Relaxed structures from a DFT study of O on N's site at the threading edge (a-type) dislocation in AlN (P63mc)

They can include metastable forms and reference structures, such as a clean host or a free molecule. Learned potentials proposed many of the starting structures, and made any amorphous part.

The defect in the dipole's cell (Al340N339O, net moment 1 μB), relaxed in r2SCAN:
680
Lattice="26.4386 0 -0.0002 1.6211 26.9622 -0.0001 0 0 9.9566" pbc="T T T"
Al 22.231 16.173 0.002
Al 18.094 19.38 -0.001
Al 24.018 21.777 0.043
Al 19.917 22.085 0
O 23.647 18.775 1.728
N 8.998 9.063 1.82
N 20.999 19.163 1.799
N 20.093 21.943 1.84
N 22.163 0.144 1.901
N 18.894 0.19 1.905
N 25.463 0.243 1.9
N 2.352 0.415 1.897
N 15.568 0.385 1.9
N 5.674 0.592 1.898
N 12.25 0.583 1.9
N 8.964 0.672 1.9
N 20.553 2.821 1.897
N 23.784 2.823 1.897
N 0.617 2.922 1.897
N 17.307 2.91 1.899
N 3.934 3.093 1.898
N 14.002 3.095 1.9
N 7.296 3.304 1.901
N 10.646 3.311 1.901
N 19 5.527 1.894
N 22.177 5.479 1.892
N 25.362 5.512 1.893
N 2.148 5.632 1.897
N 15.794 5.653 1.899
N 5.443 5.848 1.904
N 12.508 5.876 1.906
N 8.988 6.252 1.932
N 20.662 8.195 1.883
N 23.725 8.179 1.883
N 17.624 8.303 1.885
N 26.78 8.261 1.882
N 3.345 8.444 1.879
N 14.641 8.489 1.881
N 6.226 8.733 1.856
N 11.774 8.77 1.856
N 22.205 10.885 1.874
N 25.191 10.924 1.874
N 19.229 10.978 1.877
N 1.703 11.098 1.875
N 16.295 11.171 1.879
N 4.606 11.354 1.871
N 13.392 11.399 1.872
N 7.499 11.614 1.856
N 10.494 11.629 1.857
N 20.744 13.635 1.868
N 23.691 13.582 1.863
N 26.618 13.746 1.868
N 17.839 13.858 1.876
N 3.079 14.007 1.874
N 14.923 14.067 1.877
N 6.004 14.227 1.869
N 8.997 14.31 1.868
N 11.993 14.253 1.871
N 22.233 16.251 1.865
N 25.121 16.356 1.854
N 19.374 16.531 1.866
N 1.551 16.665 1.873
N 16.456 16.744 1.879
N 4.491 16.869 1.873
N 13.505 16.908 1.877
N 7.486 16.979 1.874
N 10.505 16.991 1.875
N 26.348 19.304 1.866
N 18.082 19.403 1.882
N 2.884 19.502 1.873
N 5.917 19.625 1.879
N 15.092 19.56 1.882
N 8.984 19.678 1.881
N 12.052 19.655 1.882
N 24.127 21.782 1.911
N 27.401 22.032 1.885
N 16.877 22.149 1.885
N 4.186 22.206 1.887
N 7.376 22.31 1.888
N 10.545 22.335 1.889
N 13.707 22.28 1.89
N 22.128 24.4 1.918
N 25.502 24.516 1.909
N 18.741 24.642 1.897
N 2.406 24.71 1.896
N 15.436 24.844 1.896
N 5.7 24.877 1.894
N 8.953 24.972 1.894
N 12.186 24.962 1.895
Al 18.917 2.005 2.477
Al 22.166 1.956 2.476
Al 25.437 2.041 2.476
Al 2.307 2.206 2.476
Al 15.619 2.185 2.478
Al 5.644 2.393 2.476
Al 12.291 2.389 2.477
Al 8.971 2.486 2.476
Al 20.578 4.621 2.478
Al 23.775 4.622 2.477
Al 0.559 4.715 2.478
Al 17.372 4.711 2.478
Al 3.833 4.879 2.481
Al 14.11 4.887 2.481
Al 7.188 5.09 2.502
Al 10.75 5.105 2.498
Al 19.108 7.324 2.481
Al 22.189 7.274 2.479
Al 25.279 7.307 2.48
Al 1.911 7.423 2.482
Al 16.059 7.449 2.483
Al 4.915 7.613 2.484
Al 13.075 7.642 2.484
Al 7.751 7.921 2.489
Al 10.261 7.946 2.493
Al 20.692 9.986 2.479
Al 23.71 9.968 2.478
Al 17.703 10.1 2.48
Al 26.718 10.053 2.478
Al 3.238 10.239 2.477
Al 14.763 10.291 2.478
Al 6.14 10.51 2.473
Al 11.866 10.543 2.474
Al 9.001 10.761 2.471
Al 22.206 12.661 2.475
Al 25.197 12.703 2.474
Al 19.233 12.764 2.478
Al 1.702 12.888 2.474
Al 16.316 12.972 2.476
Al 4.607 13.143 2.473
Al 13.402 13.187 2.476
Al 7.52 13.365 2.476
Al 10.482 13.379 2.477
Al 23.709 15.337 2.473
Al 20.73 15.401 2.477
Al 26.638 15.522 2.472
Al 17.849 15.654 2.475
Al 3.084 15.801 2.473
Al 14.931 15.86 2.477
Al 6.016 16.001 2.476
Al 11.984 16.027 2.478
Al 8.998 16.08 2.477
Al 22.252 17.989 2.463
Al 25.104 18.105 2.46
Al 19.456 18.315 2.474
Al 1.471 18.463 2.468
Al 16.532 18.536 2.48
Al 4.435 18.654 2.473
Al 13.544 18.693 2.477
Al 7.463 18.759 2.475
Al 10.511 18.772 2.476
Al 21.413 20.818 2.544
Al 25.834 21.063 2.451
Al 18.373 21.168 2.494
Al 2.629 21.277 2.464
Al 15.246 21.343 2.477
Al 5.809 21.408 2.47
Al 12.109 21.441 2.474
Al 8.966 21.463 2.473
Al 23.872 23.542 2.476
Al 20.367 23.734 2.49
Al 27.228 23.811 2.468
Al 17.03 23.935 2.479
Al 4.092 23.99 2.471
Al 7.345 24.099 2.472
Al 10.564 24.126 2.474
Al 13.78 24.07 2.475
Al 22.149 26.246 2.478
Al 25.454 26.316 2.475
Al 18.809 26.444 2.479
Al 2.346 26.498 2.474
Al 15.489 26.641 2.476
Al 5.666 26.669 2.473
Al 8.952 26.771 2.474
Al 12.209 26.762 2.474
N 7.719 7.836 4.342
N 10.292 7.85 4.343
N 9.003 10.731 4.329
N 23.713 15.332 4.344
N 22.261 18.009 4.31
N 25.088 18.116 4.319
N 18.915 2.024 4.389
N 22.167 1.974 4.388
N 25.439 2.066 4.386
N 2.31 2.237 4.386
N 15.617 2.21 4.388
N 5.65 2.422 4.391
N 12.287 2.414 4.392
N 8.972 2.509 4.391
N 20.579 4.632 4.382
N 23.774 4.636 4.381
N 0.557 4.733 4.382
N 17.375 4.725 4.384
N 3.829 4.902 4.386
N 14.115 4.906 4.388
N 7.209 5.127 4.394
N 10.739 5.134 4.395
N 19.114 7.321 4.373
N 22.189 7.276 4.373
N 25.274 7.309 4.372
N 1.898 7.417 4.369
N 16.075 7.437 4.371
N 4.886 7.59 4.363
N 13.109 7.614 4.364
N 20.69 9.977 4.367
N 23.711 9.962 4.365
N 26.722 10.042 4.365
N 17.699 10.085 4.368
N 3.244 10.221 4.364
N 14.76 10.269 4.367
N 6.145 10.482 4.354
N 11.863 10.513 4.354
N 19.223 12.748 4.363
N 22.204 12.654 4.359
N 25.205 12.692 4.358
N 1.716 12.87 4.362
N 16.302 12.947 4.367
N 4.623 13.12 4.361
N 13.39 13.164 4.363
N 7.53 13.344 4.351
N 10.477 13.358 4.352
N 20.724 15.393 4.351
N 26.646 15.511 4.356
N 17.835 15.628 4.366
N 3.099 15.777 4.362
N 14.92 15.839 4.368
N 6.027 15.985 4.361
N 11.977 16.012 4.363
N 9 16.067 4.361
N 19.444 18.286 4.362
N 1.484 18.437 4.357
N 16.528 18.521 4.371
N 4.442 18.642 4.366
N 13.542 18.684 4.372
N 7.466 18.754 4.368
N 10.511 18.767 4.37
N 21.418 20.829 4.351
N 25.93 21.064 4.381
N 18.387 21.181 4.386
N 2.643 21.282 4.381
N 15.251 21.348 4.383
N 5.812 21.416 4.378
N 12.111 21.446 4.379
N 8.967 21.47 4.377
N 23.858 23.567 4.408
N 20.357 23.738 4.394
N 27.235 23.845 4.389
N 4.095 24.015 4.384
N 17.033 23.953 4.391
N 7.348 24.118 4.383
N 10.566 24.142 4.383
N 13.782 24.086 4.386
N 22.145 26.262 4.397
N 25.452 26.339 4.393
N 2.35 26.533 4.387
N 18.806 26.47 4.39
N 5.671 26.699 4.387
N 15.487 26.667 4.389
N 8.955 26.794 4.387
N 12.209 26.784 4.387
Al 5.431 5.857 4.941
Al 12.523 5.883 4.939
Al 8.992 6.308 4.861
Al 9 9.003 4.941
Al 22.237 16.258 4.94
Al 18.891 0.214 4.963
Al 22.165 0.164 4.965
Al 25.465 0.268 4.964
Al 2.354 0.446 4.964
Al 15.566 0.413 4.965
Al 5.676 0.617 4.962
Al 12.249 0.606 4.963
Al 8.964 0.692 4.962
Al 20.554 2.837 4.964
Al 23.786 2.842 4.963
Al 0.617 2.947 4.962
Al 17.307 2.931 4.962
Al 3.934 3.12 4.96
Al 14.002 3.119 4.96
Al 7.296 3.332 4.954
Al 10.646 3.335 4.954
Al 19.005 5.535 4.962
Al 22.178 5.488 4.963
Al 25.359 5.524 4.961
Al 2.139 5.645 4.957
Al 15.806 5.662 4.957
Al 20.664 8.192 4.965
Al 23.724 8.178 4.965
Al 17.628 8.294 4.965
Al 26.777 8.257 4.964
Al 3.34 8.43 4.965
Al 14.648 8.472 4.965
Al 6.231 8.699 4.955
Al 11.769 8.732 4.956
Al 22.204 10.878 4.966
Al 25.197 10.916 4.965
Al 19.223 10.964 4.966
Al 1.714 11.082 4.965
Al 16.285 11.149 4.966
Al 4.62 11.331 4.962
Al 13.381 11.374 4.964
Al 7.513 11.585 4.96
Al 10.485 11.599 4.961
Al 20.738 13.625 4.965
Al 23.696 13.575 4.965
Al 26.631 13.732 4.964
Al 17.823 13.832 4.966
Al 3.097 13.983 4.962
Al 14.908 14.043 4.966
Al 6.019 14.206 4.963
Al 11.981 14.232 4.965
Al 8.999 14.294 4.963
Al 25.124 16.359 4.962
Al 19.359 16.504 4.972
Al 1.568 16.642 4.96
Al 16.446 16.722 4.968
Al 4.502 16.852 4.965
Al 13.497 16.891 4.968
Al 7.49 16.968 4.965
Al 10.502 16.98 4.966
Al 23.635 19.002 4.997
Al 20.965 19.157 5.014
Al 26.374 19.291 4.954
Al 18.082 19.389 4.968
Al 2.886 19.492 4.966
Al 15.092 19.55 4.972
Al 5.917 19.622 4.967
Al 8.984 19.677 4.967
Al 12.051 19.651 4.969
Al 24.183 21.745 4.96
Al 20.106 21.938 5.05
Al 27.426 22.06 4.97
Al 4.19 22.222 4.967
Al 16.88 22.157 4.981
Al 7.376 22.321 4.966
Al 10.546 22.344 4.967
Al 13.708 22.288 4.969
Al 22.126 24.417 4.966
Al 25.501 24.528 4.966
Al 2.407 24.742 4.966
Al 18.743 24.668 4.977
Al 5.701 24.901 4.965
Al 15.436 24.866 4.968
Al 8.954 24.99 4.964
Al 12.185 24.979 4.965
N 6.226 8.732 6.834
N 11.773 8.77 6.834
N 8.998 9.063 6.798
N 4.606 11.354 6.849
N 13.392 11.399 6.85
N 7.499 11.614 6.835
N 10.494 11.629 6.835
N 20.741 13.626 6.843
N 23.695 13.577 6.84
N 26.616 13.752 6.848
N 6.004 14.226 6.847
N 8.997 14.31 6.846
N 11.993 14.253 6.849
N 22.233 16.207 6.797
N 25.114 16.38 6.837
N 1.555 16.664 6.85
N 23.598 18.972 6.849
N 26.378 19.302 6.838
N 22.162 0.144 6.881
N 18.893 0.199 6.881
N 25.46 0.238 6.879
N 2.351 0.414 6.876
N 15.564 0.395 6.878
N 5.673 0.592 6.876
N 12.249 0.584 6.878
N 8.963 0.672 6.878
N 20.554 2.822 6.875
N 23.784 2.823 6.875
N 0.616 2.921 6.875
N 17.307 2.913 6.877
N 3.934 3.092 6.876
N 14 3.098 6.877
N 7.295 3.304 6.879
N 10.646 3.312 6.88
N 19 5.527 6.872
N 22.177 5.479 6.87
N 25.362 5.512 6.871
N 2.148 5.632 6.875
N 15.794 5.654 6.877
N 5.443 5.848 6.883
N 12.507 5.878 6.885
N 8.988 6.252 6.91
N 20.663 8.195 6.862
N 23.725 8.179 6.861
N 17.624 8.303 6.862
N 26.78 8.261 6.86
N 3.345 8.444 6.857
N 14.641 8.49 6.859
N 22.205 10.884 6.852
N 25.192 10.923 6.851
N 19.228 10.975 6.854
N 1.702 11.099 6.854
N 16.295 11.172 6.858
N 17.839 13.86 6.858
N 3.079 14.006 6.851
N 14.923 14.067 6.855
N 19.378 16.539 6.862
N 16.455 16.745 6.857
N 4.492 16.868 6.852
N 13.505 16.907 6.856
N 7.487 16.979 6.852
N 10.505 16.991 6.854
N 21.028 19.184 6.896
N 18.077 19.406 6.854
N 2.891 19.501 6.853
N 5.919 19.626 6.857
N 15.09 19.558 6.862
N 8.985 19.678 6.859
N 12.051 19.654 6.861
N 24.041 21.763 6.878
N 20.033 21.981 6.901
N 27.391 22.032 6.877
N 16.87 22.146 6.881
N 4.184 22.206 6.869
N 7.375 22.31 6.867
N 10.545 22.335 6.868
N 13.705 22.279 6.87
N 22.124 24.412 6.89
N 25.489 24.499 6.884
N 2.403 24.708 6.876
N 18.731 24.672 6.886
N 15.435 24.847 6.877
N 5.699 24.877 6.873
N 8.952 24.972 6.873
N 12.185 24.962 6.874
Al 9.001 10.761 7.45
Al 23.71 15.333 7.445
Al 20.73 15.39 7.448
Al 26.632 15.534 7.448
Al 22.235 17.906 7.437
Al 25.083 18.143 7.448
Al 19.478 18.358 7.448
Al 1.478 18.459 7.448
Al 22.604 20.495 7.416
Al 25.841 21.036 7.441
Al 18.442 21.187 7.417
Al 2.627 21.273 7.447
Al 15.251 21.343 7.448
Al 5.808 21.407 7.45
Al 23.835 23.575 7.446
Al 20.355 23.692 7.43
Al 17.039 23.934 7.444
Al 22.14 26.249 7.449
Al 18.807 26.456 7.448
Al 18.917 2.01 7.454
Al 22.166 1.956 7.454
Al 25.436 2.039 7.454
Al 2.307 2.205 7.455
Al 15.617 2.19 7.454
Al 5.644 2.392 7.455
Al 12.29 2.39 7.455
Al 8.97 2.486 7.455
Al 20.578 4.622 7.456
Al 23.775 4.622 7.455
Al 0.559 4.714 7.456
Al 17.371 4.713 7.456
Al 3.832 4.878 7.459
Al 14.109 4.889 7.459
Al 7.188 5.09 7.481
Al 10.75 5.106 7.476
Al 19.108 7.324 7.459
Al 22.189 7.274 7.457
Al 25.279 7.307 7.458
Al 1.911 7.422 7.46
Al 16.059 7.449 7.461
Al 4.915 7.613 7.463
Al 13.075 7.643 7.463
Al 7.751 7.921 7.467
Al 10.262 7.946 7.471
Al 20.692 9.985 7.456
Al 23.71 9.967 7.455
Al 17.702 10.1 7.458
Al 26.718 10.052 7.456
Al 3.238 10.24 7.455
Al 14.763 10.292 7.456
Al 6.14 10.509 7.451
Al 11.866 10.544 7.452
Al 22.206 12.66 7.451
Al 25.199 12.701 7.452
Al 19.231 12.76 7.454
Al 1.701 12.891 7.452
Al 16.315 12.973 7.455
Al 4.607 13.142 7.452
Al 13.402 13.187 7.454
Al 7.52 13.364 7.454
Al 10.482 13.379 7.455
Al 17.85 15.661 7.455
Al 3.084 15.799 7.451
Al 14.931 15.861 7.454
Al 6.017 16.001 7.454
Al 11.984 16.027 7.456
Al 8.998 16.079 7.455
Al 16.541 18.541 7.452
Al 4.439 18.653 7.452
Al 13.545 18.693 7.455
Al 7.464 18.759 7.453
Al 10.511 18.771 7.454
Al 12.109 21.44 7.452
Al 8.966 21.463 7.452
Al 27.223 23.812 7.452
Al 4.091 23.99 7.451
Al 7.345 24.099 7.451
Al 10.564 24.126 7.452
Al 13.782 24.07 7.451
Al 25.449 26.311 7.453
Al 2.345 26.497 7.454
Al 15.49 26.643 7.452
Al 5.666 26.669 7.452
Al 8.952 26.771 7.452
Al 12.209 26.762 7.452
N 25.275 7.307 9.35
N 1.899 7.416 9.347
N 16.074 7.437 9.349
N 4.886 7.59 9.341
N 13.108 7.615 9.342
N 7.719 7.836 9.32
N 10.292 7.851 9.321
N 20.688 9.974 9.345
N 23.712 9.958 9.344
N 26.724 10.039 9.343
N 17.696 10.082 9.346
N 3.245 10.221 9.343
N 14.759 10.27 9.345
N 6.145 10.482 9.332
N 11.863 10.514 9.333
N 9.003 10.731 9.307
N 22.204 12.643 9.337
N 19.216 12.737 9.341
N 25.211 12.682 9.336
N 1.717 12.871 9.34
N 16.302 12.951 9.346
N 4.623 13.12 9.339
N 13.39 13.165 9.342
N 7.529 13.344 9.33
N 10.476 13.358 9.33
N 23.718 15.303 9.323
N 20.714 15.357 9.33
N 26.643 15.514 9.331
N 17.841 15.638 9.344
N 3.095 15.779 9.341
N 14.922 15.841 9.346
N 6.025 15.986 9.339
N 11.978 16.012 9.342
N 8.999 16.068 9.339
N 22.24 17.848 9.295
N 25.075 18.121 9.317
N 19.469 18.323 9.337
N 1.47 18.44 9.34
N 4.436 18.644 9.346
N 7.464 18.755 9.347
N 10.511 18.767 9.348
N 18.914 2.032 9.367
N 22.167 1.977 9.366
N 25.439 2.065 9.364
N 2.309 2.235 9.365
N 15.615 2.216 9.367
N 5.649 2.421 9.369
N 12.287 2.415 9.37
N 8.971 2.509 9.37
N 20.58 4.634 9.36
N 23.775 4.636 9.359
N 0.557 4.733 9.36
N 17.375 4.727 9.362
N 3.829 4.901 9.364
N 14.114 4.908 9.366
N 7.209 5.126 9.372
N 10.738 5.135 9.373
N 19.113 7.321 9.351
N 22.189 7.275 9.351
N 16.542 18.525 9.352
N 13.545 18.683 9.35
N 22.583 20.542 9.371
N 25.814 21.04 9.363
N 18.415 21.171 9.363
N 2.613 21.279 9.36
N 15.255 21.343 9.36
N 5.803 21.415 9.357
N 12.112 21.445 9.357
N 8.965 21.47 9.356
N 23.828 23.599 9.377
N 20.365 23.763 9.371
N 27.217 23.837 9.367
N 4.089 24.012 9.362
N 17.039 23.953 9.368
N 7.346 24.117 9.361
N 10.566 24.141 9.361
N 13.783 24.085 9.364
N 22.139 26.276 9.375
N 25.45 26.339 9.369
N 2.347 26.528 9.366
N 18.805 26.491 9.367
N 5.67 26.697 9.365
N 15.488 26.668 9.367
N 8.955 26.793 9.365
N 12.209 26.783 9.366
Al 8.992 6.308 9.839
Al 18.893 0.227 9.943
Al 22.166 0.17 9.942
Al 25.463 0.267 9.942
Al 2.352 0.443 9.942
Al 15.561 0.423 9.943
Al 5.675 0.616 9.94
Al 12.248 0.607 9.941
Al 8.963 0.692 9.94
Al 20.555 2.84 9.942
Al 23.787 2.843 9.942
Al 0.617 2.946 9.94
Al 17.306 2.935 9.941
Al 3.933 3.119 9.939
Al 14.001 3.122 9.939
Al 7.296 3.331 9.932
Al 10.646 3.335 9.933
Al 19.005 5.535 9.94
Al 22.179 5.488 9.941
Al 25.36 5.524 9.939
Al 2.139 5.644 9.935
Al 15.805 5.662 9.935
Al 5.431 5.857 9.919
Al 12.522 5.884 9.918
Al 20.663 8.19 9.944
Al 23.725 8.176 9.943
Al 17.627 8.293 9.944
Al 26.778 8.255 9.943
Al 3.34 8.43 9.943
Al 14.648 8.472 9.943
Al 6.231 8.699 9.934
Al 11.769 8.732 9.934
Al 8.999 9.004 9.92
Al 22.204 10.87 9.944
Al 25.2 10.909 9.944
Al 19.22 10.958 9.945
Al 1.714 11.082 9.942
Al 16.285 11.15 9.943
Al 4.62 11.331 9.94
Al 13.381 11.375 9.942
Al 7.513 11.585 9.938
Al 10.484 11.599 9.939
Al 20.73 13.601 9.945
Al 23.701 13.555 9.943
Al 26.631 13.732 9.94
Al 17.825 13.836 9.941
Al 3.097 13.984 9.94
Al 14.908 14.044 9.944
Al 6.019 14.206 9.941
Al 11.98 14.232 9.943
Al 8.999 14.294 9.941
Al 25.116 16.353 9.935
Al 19.375 16.508 9.932
Al 1.562 16.642 9.94
Al 16.448 16.723 9.946
Al 4.5 16.852 9.943
Al 13.497 16.891 9.947
Al 7.489 16.968 9.944
Al 10.502 16.98 9.945
Al 23.558 18.944 9.889
Al 21.064 19.104 9.878
Al 26.352 19.287 9.94
Al 2.876 19.492 9.944
Al 15.095 19.546 9.949
Al 5.913 19.622 9.946
Al 12.052 19.65 9.947
Al 8.983 19.676 9.946
Al 27.37 22.045 9.942
Al 4.175 22.219 9.944
Al 16.863 22.161 9.943
Al 7.372 22.32 9.944
Al 10.545 22.344 9.944
Al 13.707 22.287 9.946
Al 22.139 24.448 9.95
Al 25.487 24.527 9.95
Al 2.399 24.734 9.944
Al 18.721 24.712 9.943
Al 5.698 24.899 9.943
Al 15.433 24.869 9.944
Al 8.953 24.989 9.943
Al 12.185 24.978 9.943
